Calculated properties

Q: What does LDA (VWN) give for CdI2-type magnesium iodide in P-3m1, no. 164?
A: The direction-averaged hole mass m_h (harmonic mean) is 0.682 m₀.

Q: What does revPBE give for In2Sc4AlN7 in Imm2, no. 44?
A: The direction-averaged hole mass m_h (harmonic mean) is 0.445 m₀.